Computed values

1. BaNiTeO6 in P312: DFT-r2SCAN n_o 2.313, n (E ∥ c) 1.861